## Mn3Pd2Au3 (P-62m)
r²SCAN results
Drude plasma energy ħΩ_p: 4.16 eV
RMS Fermi velocity: 6.28 ×10⁵ m/s
bulk resistivity × electron mean free path: 19.0 ×10⁻¹⁶ Ω m²
ω$_p$,min: 3.85 eV
ω$_p$,max: 4.71 eV
ρ$_{0λ}$ along the best axis: 15.8 ×10⁻¹⁶ Ω m²

## LaAmCl6 (P-6)
r2SCAN+rVV10 results
μ$_{0M}$: 0.34 T

## FrLiMnSe$_2$ (I$\bar{4}$m2)
r2SCAN+rVV10 results
electric field gradient V$_{zz}$ at Fr: -8.84 ×10²¹ V/m²
EFG asymmetry parameter η at the Fr site: 0.00
electric field gradient V$_{zz}$ at Li: 0.012 ×10²¹ V/m²
EFG asymmetry parameter η at the Li site: 0.01
Li quadrupolar coupling magnitude: 0.012 MHz
highest zero-field quadrupole resonance frequency of the Li nuclei: 0.006 MHz

## Cs$_2$Bi$_2$PaTe$_6$ (C2/m)
HSE results
theoretical band gap: 2.31 eV

## LiBaAuS2 (P2/c)
r2SCAN+rVV10 results
electron band mass: 0.45 m_e

## Ni$_4$AuAl$_5$ (P4/mmm)
r²SCAN results
bulk modulus K: 169 GPa

## Ra3USe7 (No. 44)
r2SCAN+rVV10 results
energy separation to the next valence band of the same spin: 0.10 eV

## LiCrW2O8 (C2/c)
r2SCAN+U results
Cr quadrupolar coupling magnitude: 4.16 MHz
highest zero-field quadrupole resonance frequency of the Cr nuclei: 2.10 MHz
electric field gradient V$_{zz}$ at W: 23.7 ×10²¹ V/m²
EFG asymmetry parameter η at the W site: 0.22

## BaLa$_2$Co$_3$O$_9$ (Cm)
r2SCAN+U results
number of electrons in occupied 3d states per Co atom: 6.9
centre of gravity of the occupied Co 3d states with respect to the Fermi energy: -4.67 eV
number of electrons in occupied 2p states per O atom: 5.0
centre of gravity of the occupied O 2p states with respect to the Fermi energy: -3.04 eV

## PrPmV$_2$O$_8$ (I$\bar{4}$m2)
r²SCAN results
hole effective mass in the ab plane: 3.4 m_e
effective mass of holes in the c direction: 7.2 m_e

## Mg$_2$In$_3$ (R$\bar{3}$m)
r²SCAN results
minimum Mg–In interatomic distance: 3.04 Å

## KCuMnBr$_5$ (C2/c)
r2SCAN+U+rVV10 results
heat of formation: -1.08 eV/atom

## Na$_2$Be$_2$F$_7$ (C2/m)
r²SCAN results
number of electrons in occupied 2p states per F atom: 5.6
centroid of the occupied F 2p PDOS (E$_{VBM}$ = 0): -1.66 eV

## Tl$_3$Hg$_2$ZnF$_9$ (P$\bar{3}$m1)
r²SCAN results
electron band mass: 1.30 m_e

## Y$_2$H$_4$S (R$\bar{3}$m)
r²SCAN results
VB1–VB2 splitting: 1.97 eV

## CrThS$_3$ (Pnma)
HSE results
theoretical band gap: 2.00 eV

## C$_{18}$H$_{13}$ClN$_2$O (P$\bar{1}$)
r2SCAN+rVV10 results
mean C Bader volume: 10.3 Å^3
mean H Bader volume: 5.9 Å^3
mean O Bader volume: 13.2 Å^3
mean N Bader volume: 19.1 Å^3
mean Cl Bader volume: 30.2 Å^3

## NaAgBiBr$_5$ (C2/c)
r2SCAN+rVV10 results
Bader partial charge averaged over Na sites: 0.88 e
Bader partial charge averaged over Ag sites: 0.51 e
Bader partial charge averaged over Bi sites: 1.51 e
Bader partial charge averaged over Br sites: -0.58 e

## Ag$_2$InAl$_2$ (P4/mbm)
r²SCAN results
V/N: 18.9 A^3/atom

## La$_2$NiRh$_4$Sn$_3$ (P$\bar{4}$m2)
r²SCAN results
density of states at the Fermi energy: 0.62 per eV per atom

## Sr2Sn3Ge (Pmm2)
r²SCAN results
Re ε$_r$ at 633 nm wavelength: 2.2
absorptive part ε$_2$ of the complex permittivity for 633 nm light: 14

## LiNO2·H2O (P21/c, no. 14)
r2SCAN+rVV10 results
number of electrons in occupied 2p states per N atom: 2.5
centroid of the occupied N 2p PDOS (E$_{VBM}$ = 0): -5.80 eV
number of electrons in occupied 1s states per H atom: 0.4
centroid of the occupied H 1s PDOS (E$_{VBM}$ = 0): -7.21 eV
number of electrons in occupied 2p states per O atom: 4.7
centroid of the occupied O 2p PDOS (E$_{VBM}$ = 0): -3.81 eV

## Cs$_2$Li$_2$TiTe$_4$ (C222)
r²SCAN results
E$_g$ (r2SCAN, no SOC): 1.44 eV

## V$_6$Mo$_5$Ni (Immm)
r²SCAN results
imaginary part of the interband dielectric function at 0.5 eV: 149
imaginary part of the interband dielectric function at 0.75 eV: 92
imaginary part of the interband dielectric function at 1 eV: 83
imaginary part of the interband dielectric function at 1.25 eV: 60
imaginary part of the interband dielectric function at 1.5 eV: 41
imaginary part of the interband dielectric function at 2 eV: 30

## Hf$_2$ZrRh$_4$Si$_4$ (Immm)
r²SCAN results
ρλ along the worst axis: 28.8 ×10⁻¹⁶ Ω m²

## ScTiAs (P4/nmm)
r²SCAN results
Ti quadrupolar coupling magnitude: 8.16 MHz
highest zero-field quadrupole resonance frequency of the Ti nuclei: 1.75 MHz
electric field gradient V$_{zz}$ at As: 0.69 ×10²¹ V/m²
EFG asymmetry parameter η at the As site: 0.10
As quadrupolar coupling magnitude: 5.22 MHz
highest zero-field quadrupole resonance frequency of the As nuclei: 2.61 MHz

## AlSiP (P3m1)
HSE results
theoretical band gap: 1.65 eV

## Mg3MnCo2 (Fd-3m)
r²SCAN results
second-order elastic constant C$_{11}$: 124 GPa
second-order elastic constant C$_{12}$: 25.2 GPa
second-order elastic constant C$_{44}$: 42.7 GPa

## Ca$_5$Ni$_6$Ge$_6$ (Im$\bar{3}$m)
r²SCAN results
Ge quadrupolar coupling magnitude: 2.40 MHz
highest zero-field quadrupole resonance frequency of the Ge nuclei: 0.400 MHz

## Y$_4$GeS$_3$ (R$\bar{3}$m)
r²SCAN results
N_4d(E$_F$) of Y in states/(eV·Y atom): 0.42
N_4s(E$_F$) of Ge in states/(eV·Ge atom): 0.002
N_4p(E$_F$) of Ge in states/(eV·Ge atom): 0.12
N_3p(E$_F$) of S in states/(eV·S atom): 0.052

## Au$_3$Al (Immm)
r²SCAN results
CIELAB lightness L*: 84
redness (a*): 1
b* value: 6
metric chroma C*$_{ab}$: 6

## NbNiS$_2$ (P2$_1$/c)
r2SCAN+rVV10 results
ρλ along the worst axis: 728 ×10⁻¹⁶ Ω m²